- ordered Sr₀.₅Ca₀.₅HfO₂F₂ (space group Pm, No. 6): SevenNet-l3i5 (machine-learned potential) shear modulus (Hill average) 51.38 GPa, Young's modulus (Hill average) 135.1 GPa, highest zone-centre vibration of the computed cell 666.7 cm⁻¹, energy of mixing from CaHfO2F2 and SrHfO2F2 in the R3m structure 2.130 meV/atom, Poisson's ratio (Hill average) 0.315, longitudinal speed of sound in a polycrystal 5.350 km/s